HSE06 on r²SCAN geometries gives an O atom (bonded to 1 In, 1 Ga and 1 Zn; 3.63 Å from the defect) at an O vacancy holding one H (charge -1; as H on metal; the missing O was bonded to 1 In, 1 Ga and 2 Zn; nearest metals Zn at 1.9 Å, Ga at 1.9 Å, In at 2.3 Å, Zn at 2.4 Å and Ga at 3.5 Å) in InGaZnO4 (amorphous, low density, 5.53 g/cm³) (remark: such values missed their lab check; a learned potential made the glass; it may ionize in a larger cell; metals trap two of the electrons, and in HSE06 such forms are almost never as stable as charge +1) a ¹⁷O QCC (C_Q) of 4.42 MHz.